Crystal  Symmetry  System  Theory  Result
CF-type CaAl$_2$O$_4$  -  -  r2SCAN+rVV10  work of adhesion to Pd(001) by r2SCAN+rVV10 1.01 J/m²; energy of the interface with Pd(001) by r2SCAN+rVV10 3.05 J/m²; wetting ratio with Pd(001) by r2SCAN+rVV10 0.24
MgNb$_2$O$_4$  No. 57  partner: Pd(001)  r2SCAN+rVV10  work of adhesion to Pd(001) by r2SCAN+rVV10 1.60 J/m²; wetting ratio with Pd(001) by r2SCAN+rVV10 0.38; energy of the interface with Pd(001) by r2SCAN+rVV10 2.22 J/m²